With ωB97M-V/SMD//B3LYP-D4 with 12 explicit outer waters, we obtain for the [Cu(C3H4N2)3(H2O)2]2+ cation in aqueous media (square pyramidal, doublet, ligand bound by 3 ring N, protonated at ring N ×3; ligand, in any protonation state: imidazole) a net IAO charge on the outer-sphere waters of 0.39 e.